1. an O vacancy holding one H in amorphous In-Al-Zn oxide (In:Al:Zn = 3:1:2), Fermi level at the conduction band minimum, against ½O2 and ½H2: DFT (r2SCAN) (remark: a learned potential made the glass; not checked against measurements) site-to-site variation (standard deviation) of ΔH_f for the defect with charge +1 0.54 eV